Relaxed structures from a DFT study of a Si dangling bond (backed by two C and one O) near the interface of SiO2 on 3C-SiC(001)

They can include metastable forms and reference structures, such as a clean host or a free molecule. Learned potentials proposed many of the starting structures, and made any amorphous part.

A periodic cell (C78H3O73Si115, charge +1), relaxed in HSE06:
269
Lattice="11.1075 0 0 0 11.1075 0 -0.1106 0.0159 25.7535" pbc="T T T"
O 3.448 0.265 0.028
O 10.172 1.256 0.016
O 9.477 7.997 0.033
O 4.951 9.197 0.046
O 0.641 10.059 0.028
Si 0.581 4.377 0.511
Si 3.508 5.71 0.511
Si 7.89 4.886 0.559
Si 5.774 7.919 0.611
Si 8.604 9.242 0.612
Si 2.72 1.558 0.69
Si 10.991 0.107 0.844
Si 6.679 1.006 0.779
Si 9.392 2.443 0.841
Si 5.162 3.358 0.849
Si 1.491 8.868 0.776
Si 10.239 6.853 0.85
Si 4.201 10.291 0.924
C 2.075 5.062 1.583
C 4.611 6.837 1.63
C 7.202 8.557 1.687
C 1.273 0.939 1.787
C 3.828 2.524 1.845
C 10.654 3.429 1.786
C 6.478 4.298 1.753
C 8.921 5.935 1.774
C 0.408 7.759 1.831
C 9.705 10.26 1.795
C 5.514 0.046 1.9
C 8.051 1.689 1.874
C 2.877 9.445 1.889
Si 2.925 3.84 2.812
Si 5.535 5.585 2.778
Si 1.276 6.401 2.792
Si 8.037 7.248 2.81
Si 3.762 8.093 2.83
Si 8.884 0.408 2.916
Si 0.422 2.193 2.878
Si 7.256 3.02 2.913
Si 9.791 4.694 2.883
Si 10.602 8.999 2.902
Si 6.386 9.831 2.871
Si 2.073 10.744 2.937
Si 4.664 1.298 2.969
C 4.232 4.722 3.888
C 11.089 5.569 3.927
C 6.773 6.429 3.929
C 2.522 7.237 3.936
C 9.32 8.109 3.94
C 5.073 8.958 3.925
C 3.366 0.453 4.023
C 10.218 1.299 3.95
C 5.955 2.175 4.002
C 1.679 3.029 3.976
C 8.526 3.862 3.995
C 0.78 9.865 3.982
C 7.633 10.664 4.005
Si 5.079 3.458 5.032
Si 0.819 4.3 5.042
Si 7.645 5.154 5.032
Si 3.384 5.982 5.017
Si 10.211 6.843 5.015
Si 5.928 7.698 5.027
Si 1.658 8.547 5.018
Si 4.227 10.247 5.042
Si 11.052 0.03 5.059
Si 6.793 0.864 5.064
Si 2.518 1.745 5.071
Si 9.371 2.574 5.054
Si 8.491 9.388 5.056
C 5.506 0.004 6.142
C 1.231 0.883 6.149
C 8.086 1.716 6.139
C 3.806 2.596 6.144
C 10.648 3.439 6.144
C 6.364 4.302 6.125
C 2.1 5.147 6.131
C 8.933 5.999 6.128
C 4.649 6.846 6.123
C 0.378 7.703 6.115
C 7.209 8.542 6.142
C 2.936 9.403 6.125
C 9.778 10.26 6.135
Si 8.933 0.432 7.216
Si 4.656 1.298 7.215
Si 0.384 2.157 7.233
Si 7.225 3.008 7.199
Si 2.946 3.869 7.218
Si 9.784 4.718 7.217
Si 5.509 5.574 7.205
Si 1.235 6.429 7.203
Si 8.081 7.275 7.221
Si 3.79 8.128 7.205
Si 10.641 8.987 7.209
Si 6.368 9.832 7.222
Si 2.083 10.697 7.214
C 3.36 0.45 8.312
C 10.209 1.284 8.317
C 5.955 2.148 8.294
C 1.664 3.02 8.324
C 8.506 3.849 8.307
C 4.228 4.725 8.299
C 11.066 5.581 8.316
C 6.792 6.411 8.303
C 2.497 7.295 8.3
C 9.374 8.137 8.314
C 5.072 8.983 8.304
C 0.799 9.85 8.315
C 7.667 10.682 8.31
Si 11.048 0.009 9.418
Si 6.821 0.863 9.372
Si 2.514 1.74 9.399
Si 9.353 2.555 9.389
Si 5.1 3.437 9.358
Si 0.809 4.303 9.398
Si 7.645 5.127 9.377
Si 3.355 6.013 9.358
Si 10.226 6.869 9.406
Si 5.936 7.697 9.369
Si 1.643 8.574 9.397
Si 8.533 9.415 9.407
Si 4.215 10.27 9.38
C 5.53 0.015 10.426
C 4.625 6.851 10.441
C 7.249 8.53 10.443
C 1.21 0.89 10.508
C 8.105 1.687 10.504
C 3.824 2.611 10.457
C 10.632 3.416 10.487
C 6.374 4.257 10.475
C 2.079 5.194 10.484
C 8.935 5.988 10.461
C 0.379 7.749 10.54
C 2.908 9.429 10.487
C 9.8 10.265 10.569
Si 4.699 1.307 11.492
Si 2.987 3.932 11.508
Si 9.742 4.686 11.515
Si 5.492 5.571 11.494
Si 8.083 7.252 11.545
Si 3.772 8.13 11.529
Si 6.383 9.815 11.468
Si 0.347 2.148 11.601
Si 7.244 2.953 11.563
Si 1.241 6.482 11.602
Si 2.063 10.727 11.579
Si 8.94 0.431 11.672
Si 10.642 8.999 11.709
C 3.407 0.492 12.536
C 5.091 8.982 12.513
C 1.755 3.061 12.606
C 8.489 3.843 12.647
C 4.23 4.757 12.639
C 11.029 5.583 12.616
C 6.753 6.41 12.556
C 7.619 10.604 12.631
C 5.981 2.096 12.669
C 2.503 7.315 12.763
C 9.345 8.048 12.76
C 0.811 9.931 12.828
C 10.196 1.348 12.871
Si 0.706 4.22 13.469
Si 4.25 10.282 13.515
Si 2.705 1.809 13.632
Si 5.098 3.431 13.64
Si 7.484 5.078 13.62
Si 5.925 7.716 13.579
Si 6.623 0.631 13.703
Si 3.56 6.119 13.77
Si 9.942 6.581 13.806
Si 8.319 9.263 13.777
Si 9.434 2.803 13.891
Si 1.868 8.769 13.851
Si 0.216 0.265 13.986
O 3.885 2.632 14.434
O 6.284 4.271 14.426
O 3.176 9.538 14.431
O 5.337 11.036 14.415
O 1.559 1.08 14.489
O 10.802 3.551 14.476
O 8.627 5.85 14.462
O 4.788 6.954 14.455
O 7.047 8.471 14.478
H 9.144 9.761 14.866
O 7.554 0.689 15.002
O 2.766 5.511 15.06
O 10.858 6.546 15.124
O 8.631 2.821 15.31
O 1.156 8.559 15.277
O 10.688 0.026 15.47
Si 7.899 1.674 16.214
Si 0.46 7.476 16.221
Si 2.594 5.466 16.717
O 1.995 3.988 16.837
H 5.916 9.618 16.941
Si 10.532 0.696 16.955
O 6.559 2.039 17.012
O 0.138 2.14 17.008
O 1.51 6.607 17.071
O 8.953 0.963 17.18
O 10.509 8.151 17.183
O 3.815 5.728 17.728
Si 1.137 3.072 17.848
O 5.981 9.611 17.896
O 5.872 4.271 17.995
O 6.057 6.961 18.115
O -0.061 10.867 18.152
Si 6.117 2.734 18.411
O 8.254 8.305 18.358
Si 5.24 5.648 18.531
O 2.163 2.054 18.56
Si 9.764 7.855 18.587
Si 6.676 8.362 18.645
O 0.355 4.1 18.819
O 9.815 6.26 18.883
O 4.788 2.072 19.096
O 7.422 2.673 19.356
Si 3.278 2.183 19.716
Si 10.546 5.079 19.721
O 10.489 8.814 19.691
Si 10.589 10.447 19.656
O 9.107 11.014 19.928
O 5.316 5.578 20.154
O 6.466 8.569 20.236
O 3.073 3.658 20.318
O 9.478 4.083 20.412
O 0.459 0.04 20.731
Si 8.165 3.182 20.702
O 0.334 5.927 20.766
O 2.853 1.171 20.906
O 2.003 8.226 20.896
O 6.65 11.112 20.897
O 4.303 9.686 21.098
Si 8.225 0.281 21.221
Si 5.905 9.702 21.251
O 7.148 4.117 21.498
O 2.84 5.9 21.453
Si 1.493 6.779 21.472
O 8.495 1.846 21.559
Si 5.867 5.064 21.601
Si 1.603 0.549 21.759
Si 3.17 4.367 21.76
Si 3.006 9.109 21.859
O 4.678 4.219 22.293
O 8.684 10.392 22.437
O 2.184 10.348 22.485
O 6.278 6.261 22.574
O 2.138 3.823 22.846
O 6.316 9.433 22.801
O 1.022 1.554 22.912
O 1.107 7.005 23.038
O 3.449 8.153 23.087
O 8.188 7.781 23.349
Si 7.841 9.369 23.378
Si 1.466 2.801 23.875
Si 7.078 6.715 23.884
Si 2.37 7.36 23.992
O 2.964 6.086 24.741
O 0.405 3.583 24.825
O 7.67 5.559 24.829
O 6.044 7.345 24.934
O 8.039 9.847 24.912
O 2.467 2.38 25.058
O 1.987 8.242 25.236
H 7.085 0.248 25.443
O 5.772 2.221 25.744
O 8.519 3.564 25.728
O 4.341 4.508 25.747
O 10.89 5.769 25.718

A periodic cell (C78H3O73Si115, net moment 1 μB), relaxed in HSE06:
269
Lattice="11.1075 0 0 0 11.1075 0 -0.1106 0.0159 25.7535" pbc="T T T"
O 3.445 0.262 0.025
O 10.169 1.253 0.014
O 9.47 7.992 0.037
O 4.944 9.192 0.045
O 0.636 10.057 0.026
Si 0.576 4.375 0.511
Si 3.507 5.708 0.51
Si 7.892 4.884 0.569
Si 5.774 7.921 0.618
Si 8.606 9.243 0.617
Si 2.716 1.554 0.688
Si 10.988 0.106 0.845
Si 6.671 1.002 0.779
Si 9.387 2.439 0.842
Si 5.159 3.355 0.849
Si 1.484 8.865 0.777
Si 10.234 6.85 0.854
Si 4.196 10.288 0.924
C 2.071 5.061 1.578
C 4.609 6.835 1.627
C 7.2 8.56 1.687
C 1.27 0.937 1.784
C 3.823 2.521 1.841
C 10.649 3.426 1.784
C 6.475 4.296 1.751
C 8.92 5.932 1.779
C 0.403 7.756 1.83
C 9.704 10.259 1.796
C 5.507 0.043 1.898
C 8.046 1.683 1.871
C 2.871 9.441 1.885
Si 2.921 3.837 2.811
Si 5.532 5.583 2.779
Si 1.271 6.398 2.792
Si 8.034 7.247 2.813
Si 3.758 8.09 2.83
Si 8.88 0.405 2.918
Si 0.418 2.19 2.878
Si 7.252 3.015 2.913
Si 9.789 4.691 2.886
Si 10.598 8.996 2.905
Si 6.381 9.83 2.873
Si 2.068 10.74 2.937
Si 4.658 1.296 2.969
C 10.214 1.297 3.946
C 4.228 4.719 3.882
C 11.086 5.565 3.923
C 6.768 6.427 3.925
C 2.518 7.233 3.93
C 9.316 8.106 3.938
C 5.068 8.955 3.92
C 3.361 0.45 4.018
C 5.949 2.171 3.997
C 1.675 3.026 3.971
C 8.521 3.858 3.991
C 0.776 9.862 3.978
C 7.628 10.662 4.002
Si 5.073 3.454 5.032
Si 0.815 4.296 5.043
Si 7.64 5.151 5.032
Si 3.378 5.978 5.016
Si 10.206 6.839 5.016
Si 5.922 7.695 5.027
Si 1.654 8.543 5.018
Si 4.222 10.244 5.042
Si 11.048 0.028 5.059
Si 6.788 0.861 5.064
Si 2.513 1.742 5.071
Si 9.367 2.571 5.054
Si 8.486 9.385 5.057
C 1.226 0.88 6.143
C 8.08 1.713 6.131
C 3.801 2.593 6.137
C 10.644 3.435 6.138
C 6.357 4.3 6.117
C 2.096 5.143 6.124
C 8.927 5.996 6.122
C 4.643 6.843 6.114
C 0.374 7.698 6.107
C 7.203 8.539 6.136
C 2.931 9.399 6.118
C 9.773 10.256 6.126
C 5.5 11.108 6.136
Si 8.929 0.429 7.212
Si 4.65 1.294 7.215
Si 0.379 2.154 7.233
Si 7.219 3.005 7.196
Si 2.941 3.865 7.219
Si 9.779 4.715 7.218
Si 5.5 5.572 7.203
Si 1.231 6.425 7.202
Si 8.073 7.271 7.221
Si 3.784 8.123 7.205
Si 10.636 8.981 7.205
Si 6.361 9.829 7.221
Si 2.078 10.692 7.213
C 3.355 0.444 8.304
C 10.202 1.279 8.304
C 5.95 2.147 8.283
C 1.661 3.016 8.316
C 8.497 3.846 8.295
C 4.221 4.723 8.291
C 11.063 5.578 8.305
C 6.78 6.409 8.292
C 2.493 7.289 8.292
C 9.369 8.134 8.303
C 5.065 8.978 8.297
C 0.794 9.84 8.301
C 7.662 10.68 8.298
Si 6.818 0.863 9.365
Si 2.507 1.733 9.4
Si 9.351 2.555 9.384
Si 5.091 3.434 9.356
Si 0.804 4.299 9.401
Si 7.634 5.125 9.372
Si 3.345 6.006 9.363
Si 10.221 6.863 9.402
Si 5.927 7.692 9.37
Si 1.637 8.566 9.394
Si 8.529 9.413 9.4
Si 4.208 10.264 9.38
Si 11.045 11.11 9.408
C 5.527 0.017 10.411
C 3.821 2.609 10.447
C 8.923 5.982 10.431
C 4.615 6.846 10.439
C 7.243 8.531 10.429
C 1.198 0.875 10.483
C 8.099 1.686 10.49
C 10.624 3.411 10.465
C 6.362 4.255 10.468
C 2.073 5.191 10.481
C 0.378 7.744 10.53
C 2.902 9.418 10.482
C 9.795 10.262 10.554
Si 4.694 1.307 11.484
Si 2.961 3.916 11.521
Si 9.75 4.691 11.504
Si 5.476 5.565 11.501
Si 8.085 7.244 11.523
Si 3.761 8.119 11.539
Si 6.383 9.822 11.455
Si 0.362 2.158 11.592
Si 7.241 2.953 11.558
Si 1.216 6.465 11.621
Si 2.055 10.724 11.566
Si 8.944 0.437 11.662
Si 10.64 8.994 11.696
C 3.402 0.486 12.517
C 6.759 6.407 12.533
C 5.092 8.989 12.491
C 1.718 3.025 12.556
C 8.485 3.844 12.622
C 10.994 5.561 12.576
C 7.62 10.611 12.619
C 5.978 2.094 12.662
C 4.212 4.757 12.653
C 9.343 8.045 12.734
C 10.195 1.347 12.845
C 2.493 7.304 12.787
C 0.805 9.927 12.82
Si 5.947 7.729 13.544
Si 4.246 10.284 13.498
Si 2.682 1.822 13.592
Si 5.088 3.43 13.636
Si 0.843 4.314 13.573
Si 7.488 5.075 13.604
Si 6.624 0.631 13.701
Si 8.333 9.265 13.749
Si 3.559 6.114 13.829
Si 9.953 6.56 13.763
Si 9.473 2.831 13.857
Si 1.864 8.767 13.852
Si 0.212 0.277 13.961
O 3.872 2.623 14.416
O 10.81 3.558 14.441
O 6.284 4.269 14.412
O 8.629 5.854 14.444
O 4.823 6.987 14.414
O 3.176 9.542 14.419
O 5.333 11.033 14.402
O 1.563 1.068 14.473
O 7.063 8.482 14.454
H 9.166 9.769 14.83
O 7.532 0.677 15.022
O 10.865 6.563 15.09
O 8.629 2.823 15.265
O 3.018 5.637 15.28
O 1.173 8.57 15.295
O 10.682 0.048 15.454
Si 7.912 1.698 16.191
Si 0.447 7.479 16.204
Si 2.623 5.537 16.84
Si 10.548 0.731 16.928
O 2.05 4.039 16.927
O 6.586 2.075 17.019
O 0.181 2.161 16.989
H 5.916 9.593 16.953
O 1.457 6.624 17.119
O 10.466 8.156 17.142
O 8.974 1.017 17.176
Si 1.155 3.089 17.859
O 5.968 9.586 17.909
O 5.774 4.275 17.991
O 3.74 5.822 17.971
O -0.052 10.894 18.131
O 6.082 6.935 18.171
Si 6.1 2.753 18.405
O 8.256 8.319 18.397
O 2.157 2.056 18.592
Si 5.223 5.654 18.609
Si 9.772 7.863 18.567
Si 6.678 8.353 18.67
O 0.331 4.074 18.846
O 9.825 6.271 18.878
O 4.794 2.042 19.094
O 7.389 2.748 19.379
Si 10.604 10.453 19.624
Si 3.291 2.174 19.725
Si 10.543 5.089 19.722
O 10.527 8.82 19.656
O 9.111 10.989 19.908
O 5.385 5.538 20.219
O 3.126 3.647 20.344
O 6.459 8.573 20.26
O 9.453 4.133 20.437
O 0.459 0.048 20.716
Si 8.165 3.196 20.724
O 0.35 5.932 20.757
O 6.665 0.012 20.902
O 2.861 1.166 20.919
O 2.028 8.223 20.894
O 4.309 9.712 21.125
Si 8.247 0.275 21.205
Si 5.912 9.716 21.266
O 8.538 1.837 21.526
O 2.859 5.895 21.457
Si 1.512 6.777 21.463
O 7.161 4.06 21.616
Si 5.895 5.032 21.672
Si 1.597 0.55 21.753
Si 3.187 4.365 21.781
Si 3.01 9.117 21.866
O 4.678 4.223 22.36
O 8.703 10.395 22.431
O 2.165 10.344 22.485
O 6.304 6.258 22.604
O 2.129 3.824 22.845
O 6.33 9.453 22.816
O 1.012 1.555 22.907
O 1.118 7.003 23.028
O 3.452 8.165 23.097
O 8.206 7.795 23.353
Si 7.859 9.383 23.382
Si 1.459 2.8 23.872
Si 7.105 6.727 23.904
Si 2.372 7.361 23.991
O 2.973 6.09 24.738
O 0.4 3.583 24.823
O 7.696 5.571 24.844
O 6.063 7.356 24.942
O 8.064 9.862 24.914
O 2.46 2.372 25.052
O 1.968 8.234 25.233
H 7.064 0.24 25.44
O 5.768 2.219 25.741
O 8.512 3.56 25.728
O 4.337 4.504 25.745
O 10.884 5.766 25.717

A periodic cell (C78H3O73Si115, charge -1), relaxed in HSE06:
269
Lattice="11.1075 0 0 0 11.1075 0 -0.1106 0.0159 25.7535" pbc="T T T"
O 3.447 0.261 0.021
O 10.169 1.252 0.012
O 9.469 7.99 0.037
O 4.944 9.19 0.043
O 0.636 10.057 0.023
Si 0.575 4.373 0.51
Si 3.507 5.707 0.511
Si 7.898 4.883 0.575
Si 5.777 7.923 0.622
Si 8.609 9.244 0.62
Si 2.717 1.553 0.685
Si 10.989 0.105 0.845
Si 6.669 1.001 0.777
Si 9.388 2.437 0.842
Si 5.16 3.356 0.848
Si 1.484 8.863 0.774
Si 10.234 6.847 0.854
Si 4.196 10.287 0.923
C 2.072 5.059 1.574
C 4.61 6.834 1.623
C 6.476 4.295 1.747
C 7.202 8.562 1.687
C 1.271 0.936 1.779
C 3.824 2.52 1.836
C 10.65 3.425 1.781
C 8.923 5.931 1.781
C 0.404 7.754 1.826
C 9.707 10.258 1.795
C 5.507 0.042 1.895
C 8.045 1.68 1.866
C 2.871 9.439 1.879
Si 2.922 3.836 2.81
Si 5.533 5.582 2.78
Si 1.271 6.397 2.792
Si 8.035 7.246 2.814
Si 3.758 8.089 2.829
Si 8.881 0.404 2.918
Si 0.419 2.189 2.877
Si 7.253 3.013 2.913
Si 9.79 4.689 2.888
Si 10.6 8.995 2.905
Si 6.381 9.831 2.874
Si 2.069 10.739 2.935
Si 4.658 1.295 2.968
C 10.215 1.296 3.939
C 4.228 4.718 3.877
C 11.087 5.564 3.919
C 6.768 6.427 3.92
C 2.518 7.232 3.924
C 9.317 8.105 3.933
C 5.068 8.954 3.914
C 3.361 0.448 4.012
C 5.949 2.17 3.991
C 1.676 3.025 3.966
C 8.521 3.857 3.986
C 0.778 9.861 3.973
C 7.629 10.661 3.997
Si 5.074 3.453 5.031
Si 0.817 4.295 5.043
Si 7.64 5.15 5.032
Si 3.378 5.977 5.015
Si 10.206 6.838 5.016
Si 5.921 7.694 5.027
Si 1.654 8.542 5.017
Si 4.222 10.243 5.041
Si 11.049 0.027 5.057
Si 6.789 0.86 5.063
Si 2.514 1.741 5.07
Si 9.368 2.57 5.053
Si 8.486 9.385 5.056
C 1.226 0.88 6.134
C 8.082 1.712 6.122
C 3.803 2.592 6.13
C 10.644 3.435 6.13
C 6.358 4.299 6.111
C 2.098 5.142 6.117
C 8.926 5.996 6.116
C 4.643 6.842 6.107
C 0.373 7.698 6.1
C 7.202 8.538 6.128
C 2.932 9.396 6.11
C 9.773 10.256 6.118
C 5.502 11.105 6.128
Si 8.93 0.428 7.211
Si 4.652 1.292 7.213
Si 0.379 2.153 7.232
Si 7.223 3.005 7.194
Si 2.943 3.864 7.219
Si 9.78 4.715 7.218
Si 5.499 5.571 7.203
Si 1.231 6.424 7.202
Si 8.07 7.272 7.222
Si 3.783 8.121 7.205
Si 10.634 8.981 7.202
Si 6.361 9.827 7.222
Si 2.077 10.691 7.209
C 3.357 0.439 8.289
C 10.202 1.279 8.296
C 5.955 2.144 8.271
C 1.661 3.016 8.306
C 8.498 3.845 8.287
C 4.223 4.722 8.284
C 11.063 5.579 8.296
C 6.778 6.409 8.286
C 2.493 7.289 8.284
C 9.364 8.137 8.292
C 5.066 8.975 8.29
C 0.791 9.842 8.287
C 7.663 10.68 8.291
Si 6.822 0.863 9.364
Si 2.506 1.727 9.391
Si 9.356 2.556 9.386
Si 5.098 3.431 9.351
Si 0.806 4.301 9.4
Si 7.634 5.124 9.372
Si 3.343 6.005 9.367
Si 10.215 6.866 9.397
Si 5.922 7.688 9.376
Si 1.633 8.57 9.389
Si 8.528 9.415 9.403
Si 4.207 10.26 9.377
Si 11.045 11.11 9.406
C 5.53 0.014 10.398
C 3.825 2.597 10.415
C 8.922 5.983 10.418
C 4.611 6.843 10.439
C 7.242 8.53 10.424
C 1.198 0.872 10.468
C 8.104 1.685 10.487
C 10.627 3.412 10.453
C 6.367 4.251 10.46
C 2.072 5.191 10.472
C 0.366 7.755 10.507
C 2.9 9.417 10.467
C 9.792 10.269 10.553
Si 4.694 1.305 11.469
Si 2.965 3.894 11.503
Si 9.766 4.7 11.504
Si 5.463 5.552 11.51
Si 8.081 7.238 11.523
Si 6.38 9.82 11.455
Si 0.38 2.17 11.591
Si 7.255 2.955 11.561
Si 1.198 6.481 11.611
Si 3.742 8.112 11.55
Si 2.056 10.724 11.558
Si 8.952 0.446 11.677
Si 10.633 8.996 11.697
C 3.407 0.485 12.504
C 1.724 3.017 12.526
C 6.758 6.395 12.519
C 5.085 8.993 12.473
C 5.976 2.092 12.641
C 8.507 3.845 12.623
C 4.21 4.722 12.627
C 10.996 5.57 12.551
C 7.618 10.609 12.624
C 9.333 8.047 12.736
C 10.217 1.37 12.847
C 2.459 7.323 12.76
C 0.802 9.932 12.814
Si 5.878 7.683 13.523
Si 4.25 10.283 13.488
Si 2.68 1.832 13.569
Si 5.085 3.428 13.617
Si 1.036 4.445 13.585
Si 7.494 5.07 13.592
Si 6.619 0.647 13.684
Si 9.963 6.547 13.743
Si 1.867 8.764 13.838
Si 8.287 9.235 13.758
Si 0.225 0.287 13.946
Si 9.582 2.901 13.867
Si 3.336 5.963 13.852
O 4.706 6.925 14.265
O 3.879 2.612 14.409
O 10.924 3.641 14.411
O 6.3 4.245 14.397
O 8.632 5.853 14.435
O 7.004 8.444 14.437
O 3.172 9.553 14.41
O 5.344 11.029 14.394
O 1.576 1.067 14.466
H 9.083 9.739 14.871
O 7.529 0.775 14.994
O 10.857 6.572 15.084
O 8.749 2.866 15.294
O 1.191 8.563 15.297
O 10.687 0.04 15.438
O 3.209 5.695 15.485
Si 7.955 1.76 16.17
Si 0.445 7.479 16.196
Si 10.55 0.725 16.905
Si 2.624 5.565 16.944
O 6.637 2.148 17.017
O 0.194 2.151 16.987
O 2.048 4.061 17.01
H 5.893 9.585 16.965
O 10.448 8.164 17.124
O 8.978 1.016 17.16
O 1.417 6.631 17.158
Si 1.141 3.081 17.881
O 5.954 9.577 17.921
O 5.698 4.29 18.01
O -0.055 10.89 18.117
O 3.655 5.847 18.172
O 6.041 6.93 18.214
Si 6.088 2.778 18.398
O 8.24 8.298 18.397
Si 9.765 7.859 18.545
O 2.136 2.046 18.627
Si 5.178 5.658 18.675
Si 6.665 8.345 18.678
O 0.282 4.025 18.886
O 9.823 6.268 18.867
O 4.793 2.016 19.069
O 7.352 2.797 19.408
O 10.52 8.813 19.642
Si 10.604 10.445 19.605
Si 3.301 2.157 19.724
Si 10.523 5.089 19.727
O 9.11 10.98 19.9
O 5.42 5.514 20.273
O 6.47 8.581 20.273
O 3.175 3.623 20.368
O 9.41 4.18 20.473
O 0.459 0.036 20.706
Si 8.148 3.207 20.75
O 0.345 5.934 20.752
O 6.669 0.021 20.91
O 2.871 1.148 20.924
O 2.038 8.216 20.888
O 4.316 9.714 21.135
Si 8.256 0.275 21.197
Si 5.92 9.722 21.273
O 8.559 1.835 21.51
O 2.856 5.882 21.452
Si 1.515 6.769 21.452
Si 1.596 0.538 21.744
O 7.147 4.011 21.704
Si 5.902 5.012 21.728
Si 3.192 4.357 21.794
Si 3.013 9.111 21.863
O 4.666 4.238 22.422
O 8.712 10.402 22.429
O 2.159 10.332 22.482
O 6.326 6.257 22.626
O 2.112 3.818 22.839
O 6.34 9.462 22.824
O 1.011 1.544 22.901
O 1.121 7 23.018
O 3.456 8.157 23.094
O 8.221 7.805 23.355
Si 7.87 9.393 23.384
Si 1.453 2.79 23.868
Si 7.128 6.737 23.917
Si 2.37 7.358 23.987
O 2.97 6.089 24.738
O 0.397 3.576 24.822
O 7.718 5.58 24.853
O 6.08 7.364 24.948
O 8.078 9.871 24.915
O 2.459 2.365 25.045
O 1.961 8.237 25.223
H 7.053 0.239 25.433
O 5.769 2.219 25.738
O 8.512 3.558 25.727
O 4.337 4.504 25.742
O 10.882 5.763 25.714
